DFT results

## the aqueous oxidation of the Si-H bond of Si(GeH3)(SiH3)2-H (a cluster model of SiGe) by H2O2, 3 further explicit waters, etchant at 1 mol/L, one-step oxidation
r2SCAN-D4/SMD//B3LYP-D4 results
remark: this method missed its lab check
G(reactant complex) − G(separated reactants) at 25 °C: 30.8 kJ mol⁻¹
Gibbs free energy of activation relative to the separated reactants at 25 °C (Si–O and H–O forming, Si–H and O–O breaking, 4 H transferred): 100.0 kJ mol⁻¹
ΔGPC relative to isolated reactants (T = 25 °C): -378.7 kJ mol⁻¹

## Ga–As bond oxidation in Ga(OH)₂(H₂O)-AsH₂ (GaAs cluster model) by aqueous H₂O₂, 3 further explicit waters, etchant at 1 mol/L, multistep oxidation
r2SCAN-D4/SMD//B3LYP-D4 results
remark: this method missed its lab check; includes the metal's uptake of water; the metal may hold too few waters
G(reactant complex) − G(separated reactants) at 25 °C: -16.0 kJ mol⁻¹
Gibbs energy of the first transition state relative to the separated reactants (As-O forms, O-O breaks and 2 H transfers, 25 °C): 47.5 kJ/mol
Gibbs energy of the first intermediate relative to the separated reactants (with the bond whole and no new group other than water on the metal after the oxidant has split, 25 °C): -263.1 kJ/mol
ΔG(separated reactants → TS2) at 25 °C with 2 H transfers in TS2: -267.1 kJ mol⁻¹
Gibbs energy of the second intermediate relative to the separated reactants (with the bond whole and no new group other than water on the metal after the oxidant has split, 25 °C): -279.9 kJ/mol
Gibbs energy of the third transition state relative to the separated reactants (Ga-O forms and Ga-As breaks, 25 °C): -256.6 kJ/mol

## Al-O bond breaking by H2O, with assistance from NH₃, in the water-solvated Al(OH)₂(H₂O)-OAl(OH)₂(H₂O) cluster model of Al₂O₃, 3 further explicit waters, etchant at 1 mol/L, hydrolysis
ωB97M-V/C-PCM//B3LYP-D4 results
remark: this method missed its lab check; includes the metal's uptake of water; the metal may hold too few waters; forms with a further bridge, which can be much lower, were left out
G(reactant complex) − G(separated reactants) at 25 °C: -44.2 kJ mol⁻¹
G(TS) − ΣG(isolated reactants) for Al–O bond cleavage at 25 °C: -9.3 kJ mol⁻¹
ΔGPC relative to isolated reactants (T = 25 °C): -27.2 kJ mol⁻¹

## Si-O bond-breaking step in wet etching of low-k SiCOH (modeled by the Si(CH₃)₂(OH)-OSi(OH)₃ cluster) by H₃PO₄ in water, 3 further explicit waters, etchant at 1 mol/L, direct path with no adduct
LC-ωPBE-D3(BJ)/SMD//B3LYP-D4 results
remark: this method missed its lab check; a structure keeps a stray imaginary mode
G(reactant complex) − G(separated reactants) at 25 °C: 5.9 kJ mol⁻¹

## splitting of the Ge-Ge bond by HF under aqueous conditions in the GeH(OH)₂-GeH₃ cluster representing germanium, 3 further explicit waters, etchant at 1 mol/L, associative path
ωB97M-V/C-PCM//B3LYP-D4 results
remark: this method missed its lab check
G(reactant complex) − G(separated reactants) at 25 °C: 17.6 kJ mol⁻¹
ΔG(INT1, adduct) at 25 °C relative to separated reactants: 58.8 kJ mol⁻¹
Gibbs free energy ΔG at 25 °C of the second transition state, in which the Ge–Ge bond breaks, referenced to infinitely separated reactants: 147.7 kJ mol⁻¹
ΔG(separated reactants → Int2) at 25 °C, with the bond cleaved and a new substituent on the central atom: 141.9 kJ mol⁻¹
ΔGPC relative to isolated reactants (T = 25 °C): -0.4 kJ mol⁻¹

## aqueous Si(CH₃)₂(NH₂)-NHSiH₃ + H₃PO₄ reaction (Si–N cleavage, SiCN cluster model), 3 further explicit waters, etchant at 1 mol/L, associative path
ωB97M-V/C-PCM//B3LYP-D4 results
remark: this method missed its lab check
G(reactant complex) − G(separated reactants) at 25 °C: -8.8 kJ mol⁻¹
free energy of the Si–O bond-forming transition state TS1 relative to the isolated reactants at 25 °C: 20.1 kJ mol⁻¹
ΔG(INT1, adduct) at 25 °C relative to separated reactants: -9.8 kJ mol⁻¹
relative Gibbs energy of TS2 (hydrogen transfer, 25 °C, separated reactants as zero): 11.4 kJ mol⁻¹
free energy of intermediate 2 (an adduct) with respect to the isolated reactants at 25 °C: -28.6 kJ mol⁻¹
Gibbs free energy of TS3 (Si-N bond cleavage) relative to the separated reactants at 25 °C: -16.5 kJ mol⁻¹

## aqueous cleavage of the Si-O bond of Si(OH)2-O in the ring Si(OH)2O(SiH2O) (a cluster model of strained SiO2) by water (helped by H3PO4), 3 further explicit waters, etchant at 1 mol/L, associative path
PBE0-D3(BJ)/SMD//B3LYP-D4 results
remark: this method missed its lab check
G(reactant complex) − G(separated reactants) at 25 °C: 12.0 kJ mol⁻¹
free energy of the Si–O bond-forming transition state TS1 relative to the isolated reactants at 25 °C: 34.3 kJ mol⁻¹
ΔG(separated reactants → intermediate adduct) at 25 °C: 17.8 kJ mol⁻¹
ΔGPC relative to isolated reactants (T = 25 °C): -86.6 kJ mol⁻¹

## aqueous oxidation of the Si-Si bond of SiH(SiH3)2-SiH3 (a cluster model of silicon) by peracetic acid with HF, 3 further explicit waters, etchant at 1 mol/L, its parts already together, one-step oxidation
r2SCAN-D4/SMD//B3LYP-D4 results
remark: this method missed its lab check
G(reactant complex) − G(separated reactants) at 25 °C: 27.3 kJ mol⁻¹
Gibbs energy of the transition state relative to the separated reactants (2 Si-O bonds form, Si-Si breaks, O-O breaks and 2 H transfers, 25 °C): 81.5 kJ/mol
ΔGPC relative to isolated reactants (T = 25 °C): -438.5 kJ mol⁻¹

## aqueous cleavage of the Si-O bond of Si(OCH3)2(CH2OC(O)(CH2CH2CH3))-OCH3 by acid hydrolysis with H3O⁺, 3 further explicit waters, etchant at 1 mol/L, associative path
ωB97M-V/C-PCM//B3LYP-D4 results
remark: this method missed its lab check; probably too high, as the hydronium must stay beside the bond
G(reactant complex) − G(separated reactants) at 25 °C: 21.6 kJ mol⁻¹
G(TS1) − G(separated reactants) for Si–O bond formation with H transfer at 25 °C: 59.7 kJ mol⁻¹
ΔG(INT1, adduct) at 25 °C relative to separated reactants: 57.5 kJ mol⁻¹
free energy of intermediate 2 (an adduct) with respect to the isolated reactants at 25 °C: 56.7 kJ mol⁻¹
G_rel of transition state 2 (H transfer and Si–O bond rupture, 25 °C, zero at the isolated reactants): 68.3 kJ mol⁻¹
ΔGPC relative to isolated reactants (T = 25 °C): 36.5 kJ mol⁻¹

## H₂SO₄-assisted Si(NH₂)₃-NH₂ + H2O reaction (aqueous Si–N cleavage, silicon nitride cluster model), 3 further explicit waters, etchant at 1 mol/L, its parts already together, associative path
ωB97M-V/SMD//B3LYP-D4 results
remark: this method missed its lab check
G(reactant complex) − G(separated reactants) at 25 °C: -42.2 kJ mol⁻¹
free energy of the Si–O bond-forming transition state TS1 relative to the isolated reactants at 25 °C: -36.2 kJ mol⁻¹
ΔG(INT1, adduct) at 25 °C relative to separated reactants: -71.2 kJ mol⁻¹
free energy of intermediate 2 (an adduct) with respect to the isolated reactants at 25 °C: -100.1 kJ mol⁻¹
G(TS3, 2 H transfers) − ΣG(isolated reactants) at 25 °C: -90.1 kJ mol⁻¹
free energy of adduct intermediate IM3 with respect to the isolated reactants at 25 °C: -121.5 kJ mol⁻¹

## the aqueous cleavage of the Si-O bond of SiF3-OSi(OH)3 (a cluster model of SiO2) by H3PO4 with H3O⁺, 3 further explicit waters, etchant at 1 mol/L, its parts already together, associative path
r2SCAN-D4/SMD//B3LYP-D4 results
remark: this method missed its lab check
G(reactant complex) − G(separated reactants) at 25 °C: 15.3 kJ mol⁻¹
ΔG(INT1, adduct) at 25 °C relative to separated reactants: 12.9 kJ mol⁻¹
free energy of intermediate 2 (an adduct) with respect to the isolated reactants at 25 °C: 37.9 kJ mol⁻¹
free energy of adduct intermediate IM3 with respect to the isolated reactants at 25 °C: 40.6 kJ mol⁻¹
G(TS4) − G(separated reactants) for Si-O cleavage at 25 °C: 45.7 kJ mol⁻¹
ΔGPC relative to isolated reactants (T = 25 °C): 19.6 kJ mol⁻¹

## cleavage of the Si–N bond of the silicon nitride cluster model Si(NHSiH₃)(NH₂)₂-NH₂ by HF in aqueous solution, 3 further explicit waters, etchant at 1 mol/L, associative path
DLPNO-CCSD(T)/CBS//B3LYP-D4 plus ωB97M-V/SMD solvation results
remark: this method missed its lab check
G(reactant complex) − G(separated reactants) at 25 °C: 6.5 kJ mol⁻¹
free energy of the Si–F bond-forming transition state TS1 relative to the isolated reactants at 25 °C: 14.4 kJ mol⁻¹
ΔG(separated reactants → intermediate adduct) at 25 °C: -44.8 kJ mol⁻¹
ΔG_TS2 relative to the free reactants (Si-N breaking, T = 25 °C): -28.6 kJ mol⁻¹
ΔGPC relative to isolated reactants (T = 25 °C): -94.4 kJ mol⁻¹

## aqueous cleavage of the Si-O bond of Si(CH3)2-O in the ring Si(CH3)2O(SiH2O)2 (a cluster model of a low-k organosilicate) by OH⁻, 3 further explicit waters, etchant at 1 mol/L, associative path
ωB97M-V/C-PCM//B3LYP-D4 results
remark: this method missed its lab check
G(reactant complex) − G(separated reactants) at 25 °C: 42.1 kJ mol⁻¹
free energy of the Si–O bond-forming transition state TS1 relative to the isolated reactants at 25 °C: 59.2 kJ mol⁻¹
ΔG(separated reactants → intermediate adduct) at 25 °C: 39.9 kJ mol⁻¹
ΔG_TS2 relative to the free reactants (Si-O breaking, T = 25 °C): 42.3 kJ mol⁻¹
ΔGPC relative to isolated reactants (T = 25 °C): -17.3 kJ mol⁻¹

## oxidation of the Si–H bond in the silicon cluster model SiH(SiH₃)₂–H by aqueous H₂O₂, 3 further explicit waters, etchant at 1 mol/L, multistep oxidation
LC-ωPBE-D3(BJ)/SMD//B3LYP-D4 results
remark: this method missed its lab check
G(reactant complex) − G(separated reactants) at 25 °C: 30.8 kJ mol⁻¹
ΔG(separated reactants → intermediate adduct) at 25 °C: 114.5 kJ mol⁻¹
G(TS2) − G(separated reactants) at 25 °C (TS2: H–O formation, Si–H and O–O cleavage): 165.8 kJ mol⁻¹
ΔGPC relative to isolated reactants (T = 25 °C): -385.9 kJ mol⁻¹

## attack of aqueous HF on SiH(SiH₃)₂–H (molecular model of Si) with Si–H bond rupture, 3 further explicit waters, etchant at 1 mol/L, associative path
r2SCAN-D4/SMD//B3LYP-D4 results
remark: this method missed its lab check
G(reactant complex) − G(separated reactants) at 25 °C: 29.1 kJ mol⁻¹
ΔG‡(TS1) relative to separated reactants (Si–F formation + 2 H transfers, 25 °C): 80.8 kJ mol⁻¹
ΔG(separated reactants → intermediate adduct) at 25 °C: 81.2 kJ mol⁻¹
ΔGPC relative to isolated reactants (T = 25 °C): -22.5 kJ mol⁻¹

## aqueous cleavage of the Si-Si bond of Si(OSiH3)3-SiH3 (a cluster model of silicon under its native oxide) by water, 3 further explicit waters, in pure water, associative path
LC-ωPBE-D3(BJ)/SMD//B3LYP-D4 results
remark: this method missed its lab check
G(reactant complex) − G(separated reactants) at 25 °C: 30.0 kJ mol⁻¹
ΔG‡(TS1) relative to separated reactants (Si–O formation + 2 H transfers, 25 °C): 93.3 kJ mol⁻¹
ΔG(INT1, adduct) at 25 °C relative to separated reactants: 82.0 kJ mol⁻¹
relative Gibbs energy of TS2 (hydrogen transfer, 25 °C, separated reactants as zero): 83.9 kJ mol⁻¹
free energy of intermediate 2 (an adduct) with respect to the isolated reactants at 25 °C: 77.5 kJ mol⁻¹
Gibbs energy of the third transition state relative to the separated reactants (Si-Si breaks and H transfer, 25 °C): 126.5 kJ/mol

## H₃O⁺-assisted cleavage of the Si–O bond by H₃PO₄ in water for the Si(OSiH₃)₃-OH cluster model of SiO₂, 3 further explicit waters, etchant at 1 mol/L, its parts already together, associative path
ωB97M-V/SMD//B3LYP-D4 results
remark: this method missed its lab check
G(reactant complex) − G(separated reactants) at 25 °C: 24.4 kJ mol⁻¹
G(TS1) − G(separated reactants) for Si–O bond formation with H transfer at 25 °C: 59.4 kJ mol⁻¹
ΔG(separated reactants → intermediate adduct) at 25 °C: 55.0 kJ mol⁻¹
ΔGPC relative to isolated reactants (T = 25 °C): 10.6 kJ mol⁻¹

## aqueous cleavage of the Si-O bond of Si(OH)3-OSO2OH (a cluster model of SiO2 in sulfuric acid) by H3PO4, 3 further explicit waters, etchant at 1 mol/L, associative path
PBE0-D3(BJ)/SMD//B3LYP-D4 results
remark: this method missed its lab check
G(reactant complex) − G(separated reactants) at 25 °C: -37.7 kJ mol⁻¹
free energy of the Si–O bond-forming transition state TS1 relative to the isolated reactants at 25 °C: 5.3 kJ mol⁻¹
ΔG(separated reactants → intermediate adduct) at 25 °C: -2.2 kJ mol⁻¹
ΔGPC relative to isolated reactants (T = 25 °C): -42.5 kJ mol⁻¹

## Si-O bond breaking by H2O, with assistance from NH₃, in the water-solvated Si(OSiH₃)F₂-OSiH₃ cluster model of SiO₂, 3 further explicit waters, etchant at 1 mol/L, associative path
LC-ωPBE-D3(BJ)/SMD//B3LYP-D4 results
remark: this method missed its lab check
G(reactant complex) − G(separated reactants) at 25 °C: 32.3 kJ mol⁻¹
G(TS1) − G(separated reactants) for Si–O bond formation with H transfer at 25 °C: 41.2 kJ mol⁻¹
ΔG(separated reactants → intermediate adduct) at 25 °C: -15.1 kJ mol⁻¹
ΔG_TS2 relative to the free reactants (Si-O breaking, T = 25 °C): 43.2 kJ mol⁻¹
ΔGPC relative to isolated reactants (T = 25 °C): -9.9 kJ mol⁻¹

## OH⁻-mediated Ge–S bond scission in the GeS₂ model cluster GeH₂(OH)-SGeH₃ in water, 3 further explicit waters, etchant at 1 mol/L, associative path
PBE0-D3(BJ)/SMD//B3LYP-D4 results
remark: this method missed its lab check
G(reactant complex) − G(separated reactants) at 25 °C: 3.1 kJ mol⁻¹
G(TS1) − G(separated reactants) for Ge–O bond formation with H transfer at 25 °C: 40.2 kJ mol⁻¹
ΔG(separated reactants → intermediate adduct) at 25 °C: 14.6 kJ mol⁻¹
ΔGPC relative to isolated reactants (T = 25 °C): -7.9 kJ mol⁻¹

## the aqueous cleavage of the V-O bond of VO(OH)2-OVO(OH)2 (a cluster model of V2O5) by HF, 3 further explicit waters, etchant at 1 mol/L, a path on which the metal first binds the new group
PBE0-D3(BJ)/SMD//B3LYP-D4 results
remark: this method missed its lab check; includes the metal's uptake of water; the metal may hold too few waters; forms with a further bridge, which can be much lower, were left out
G(reactant complex) − G(separated reactants) at 25 °C: 19.0 kJ mol⁻¹
free energy of the V–F bond-forming transition state TS1 relative to the isolated reactants at 25 °C: 35.6 kJ mol⁻¹
Gibbs free energy change from the separated reactants to the bond-intact intermediate bearing a new non-water ligand on the metal center at 25 °C: -8.9 kJ mol⁻¹
ΔG_TS2 relative to the free reactants (V-O breaking, T = 25 °C): 54.4 kJ mol⁻¹
ΔGPC relative to isolated reactants (T = 25 °C): 22.8 kJ mol⁻¹

## Si–Ge bond oxidation in Si(SiH₃)₂(OH)-GeH₃ (SiGe cluster model) by aqueous H₂O₂, 3 further explicit waters, etchant at 1 mol/L, multistep oxidation
ωB97M-V/C-PCM//B3LYP-D4 results
remark: this method missed its lab check
G(reactant complex) − G(separated reactants) at 25 °C: 23.7 kJ mol⁻¹
ΔG(INT1, adduct) at 25 °C relative to separated reactants: 79.8 kJ mol⁻¹
relative Gibbs energy of TS2 (hydrogen transfer, 25 °C, separated reactants as zero): 84.0 kJ mol⁻¹
free energy of intermediate 2 (an adduct) with respect to the isolated reactants at 25 °C: 71.5 kJ mol⁻¹
Gibbs energy of the third transition state relative to the separated reactants (Ge-O forms, Si-Ge breaks, O-O breaks and 2 H transfers, 25 °C): 89.0 kJ/mol
ΔGPC relative to isolated reactants (T = 25 °C): -423.8 kJ mol⁻¹

## Y-O bond-breaking reaction in wet etching of Y silicate by aqueous HCl (cluster model Y(OH)₂(H₂O)-OSi(OH)₃), 3 further explicit waters, etchant at 1 mol/L, its parts already together, a path on which the metal first binds the new group
r2SCAN-D4/SMD//B3LYP-D4 results
remark: this method missed its lab check; includes the metal's uptake of water; the metal may hold too few waters; forms with a further bridge, which can be much lower, were left out
G(reactant complex) − G(separated reactants) at 25 °C: -99.8 kJ mol⁻¹
free energy of the Y–Cl bond-forming transition state TS1 relative to the isolated reactants at 25 °C: -86.8 kJ mol⁻¹
Gibbs free energy change from the separated reactants to the bond-intact intermediate bearing a new non-water ligand on the metal center at 25 °C: -101.4 kJ mol⁻¹
ΔG_TS2 relative to the free reactants (Y-O breaking, T = 25 °C): -68.7 kJ mol⁻¹
ΔGPC relative to isolated reactants (T = 25 °C): -76.8 kJ mol⁻¹

## the aqueous cleavage of the Si-O bond of Si(OSiH3)2(OH)-OSiH3 (a cluster model of SiO2) by HCl, 3 further explicit waters, etchant at 1 mol/L, its parts already together, direct path with no adduct
ωB97M-V/SMD//B3LYP-D4 results
remark: this method missed its lab check
G(reactant complex) − G(separated reactants) at 25 °C: 21.8 kJ mol⁻¹
free-energy barrier from the separated reactants at 25 °C for forming Si–Cl and breaking Si–O with 2 H transfers: 87.1 kJ mol⁻¹
ΔGPC relative to isolated reactants (T = 25 °C): 61.8 kJ mol⁻¹

## the aqueous oxidation of the In-N bond of InCl2(H2O)-NH2 (a cluster model of InN) by H2O2, 3 further explicit waters, etchant at 1 mol/L, multistep oxidation
PBE0-D3(BJ)/SMD//B3LYP-D4 results
remark: this method missed its lab check; includes the metal's uptake of water; the metal may hold too few waters
G(reactant complex) − G(separated reactants) at 25 °C: 5.0 kJ mol⁻¹
Gibbs free energy change from the separated reactants to the bond-intact intermediate bearing a new non-water ligand on the metal center at 25 °C: -1.0 kJ mol⁻¹
Gibbs energy of the second transition state relative to the separated reactants (In-O forms, N-O forms, In-N breaks and O-O breaks, 25 °C): 132.8 kJ/mol
ΔGPC relative to isolated reactants (T = 25 °C): -80.1 kJ mol⁻¹

## Ti–N bond cleavage in Ti(OH)₃-NHTi(OH)₃ (a cluster model of an oxidized titanium nitride surface) by HBr in aqueous solution, 3 further explicit waters, etchant at 1 mol/L, its parts already together, a path on which the metal first binds the new group
r2SCAN-D4/SMD//B3LYP-D4 results
remark: this method missed its lab check; includes the metal's uptake of water; the metal may hold too few waters; forms with a further bridge, which can be much lower, were left out
G(reactant complex) − G(separated reactants) at 25 °C: -49.9 kJ mol⁻¹
Gibbs free energy change from the separated reactants to the bond-intact intermediate bearing a new non-water ligand on the metal center at 25 °C: -33.4 kJ mol⁻¹
ΔG_TS2 relative to the free reactants (Ti-N breaking, T = 25 °C): -11.8 kJ mol⁻¹
ΔGPC relative to isolated reactants (T = 25 °C): -71.3 kJ mol⁻¹

## aqueous Ti(OH)₃-OTi(OH)₃ + HCl reaction (Ti–O cleavage, TiO₂ cluster model), 3 further explicit waters, etchant at 1 mol/L, its parts already together, a path on which the metal first binds the new group
ωB97M-V/C-PCM//B3LYP-D4 results
remark: this method missed its lab check; includes the metal's uptake of water; the metal may hold too few waters; forms with a further bridge, which can be much lower, were left out
G(reactant complex) − G(separated reactants) at 25 °C: -24.0 kJ mol⁻¹
free energy of the Ti–Cl bond-forming transition state TS1 relative to the isolated reactants at 25 °C: -22.0 kJ mol⁻¹
Gibbs free energy of the first intermediate (bond intact, new non-water ligand on the metal) relative to the separated reactants at 25 °C: -28.6 kJ mol⁻¹
relative Gibbs energy of TS2 (hydrogen transfer, 25 °C, separated reactants as zero): 22.9 kJ mol⁻¹
Gibbs free energy change at 25 °C from the separated reactants to the second intermediate, with the bond intact and a new non-water ligand on the metal center: 3.3 kJ mol⁻¹
Gibbs free energy of TS3 (Ti-O bond cleavage) relative to the separated reactants at 25 °C: 21.5 kJ mol⁻¹

## aqueous-phase rupture of the Ge–N linkage in Ge(OH)₃-NH₂, a molecular model of surface-oxidised germanium nitride, by water alone, 3 further explicit waters, in pure water, associative path
PBE0-D3(BJ)/SMD//B3LYP-D4 results
remark: this method missed its lab check
G(reactant complex) − G(separated reactants) at 25 °C: 3.0 kJ mol⁻¹
ΔG‡(TS1) relative to separated reactants (Ge–O formation + 2 H transfers, 25 °C): 37.5 kJ mol⁻¹
ΔG(separated reactants → intermediate adduct) at 25 °C: -13.3 kJ mol⁻¹
ΔG_TS2 relative to the free reactants (Ge-N breaking, T = 25 °C): 6.0 kJ mol⁻¹
ΔGPC relative to isolated reactants (T = 25 °C): -18.6 kJ mol⁻¹

## aqueous cleavage of the Ti-N bond of Ti(OOH)(OH)2-NHTi(OH)3 (a cluster model of titanium nitride in peroxide) by OH⁻, 3 further explicit waters, etchant at 1 mol/L, hydrolysis
LC-ωPBE-D3(BJ)/SMD//B3LYP-D4 results
remark: this method missed its lab check; includes the metal's uptake of water; the metal may hold too few waters; forms with a further bridge, which can be much lower, were left out
G(reactant complex) − G(separated reactants) at 25 °C: -32.4 kJ mol⁻¹
G(TS) − ΣG(isolated reactants) for Ti–N bond cleavage at 25 °C: -17.6 kJ mol⁻¹
ΔGPC relative to isolated reactants (T = 25 °C): -122.5 kJ mol⁻¹

## HF₂⁻-induced Si-Si cleavage of Si(OSiH₃)(SiH₃)₂-SiH₃ in water (a cluster model of the Si side of the Si/native oxide interface), 3 further explicit waters, etchant at 1 mol/L, direct path with no adduct
PBE0-D3(BJ)/SMD//B3LYP-D4 results
remark: this method missed its lab check
G(reactant complex) − G(separated reactants) at 25 °C: 33.4 kJ mol⁻¹
free energy of the first transition state (Si–F bond formation, Si–Si bond breaking and hydrogen transfer) with respect to the isolated reactants at 25 °C: 103.4 kJ mol⁻¹
ΔG(separated reactants → intermediate) at 25 °C, with the bond cleaved and a new substituent on the central atom: 86.3 kJ mol⁻¹
ΔGPC relative to isolated reactants (T = 25 °C): -51.6 kJ mol⁻¹

## aqueous Zr–N bond cleavage by H₂O₂ (O–O bond intact) in the ZrF₃-NHZr(OH)₃ cluster model of an oxidized zirconium nitride surface, 3 further explicit waters, etchant at 1 mol/L, a path on which the metal first binds the new group
LC-ωPBE-D3(BJ)/SMD//B3LYP-D4 results
remark: this method missed its lab check; includes the metal's uptake of water; the metal may hold too few waters; forms with a further bridge, which can be much lower, were left out
G(reactant complex) − G(separated reactants) at 25 °C: -158.4 kJ mol⁻¹
free energy of the Zr–O bond-forming transition state TS1 relative to the isolated reactants at 25 °C: -126.2 kJ mol⁻¹
Gibbs free energy of the first intermediate (bond intact, new non-water ligand on the metal) relative to the separated reactants at 25 °C: -147.5 kJ mol⁻¹
Gibbs free energy change at 25 °C from the separated reactants to the second intermediate, with the bond intact and a new non-water ligand on the metal center: -167.2 kJ mol⁻¹
Gibbs energy of the third transition state relative to the separated reactants (Zr-O forms and Zr-N breaks, 25 °C): -113.4 kJ/mol
ΔGPC relative to isolated reactants (T = 25 °C): -202.0 kJ mol⁻¹

## the aqueous cleavage of the Ge-N bond of Ge(OH)3-NHGe(OH)3 (a cluster model of the oxidised surface of a nitride of Ge) by HF with H3O⁺, 3 further explicit waters, etchant at 1 mol/L, its parts already together, associative path
r2SCAN-D4/SMD//B3LYP-D4 results
remark: this method missed its lab check
G(reactant complex) − G(separated reactants) at 25 °C: -0.9 kJ mol⁻¹
free energy of the Ge–F bond-forming transition state TS1 relative to the isolated reactants at 25 °C: 4.0 kJ mol⁻¹
ΔG(separated reactants → intermediate adduct) at 25 °C: -39.2 kJ mol⁻¹
ΔG_TS2 relative to the free reactants (Ge-N breaking, T = 25 °C): -6.1 kJ mol⁻¹
ΔGPC relative to isolated reactants (T = 25 °C): -51.9 kJ mol⁻¹